Calculated properties

| compound | space group | method | net magnetic moment (non-collinear calculation) [μB per formula unit] |
|---|---|---|---|
| hexagonal manganese nickel arsenide (MnNiAs) | P6̄2m | r²SCAN, by a search for non-collinear orders | 0.00 |
| beta-manganese dioxide | - | r²SCAN+U, by a search for non-collinear orders | 0.00 |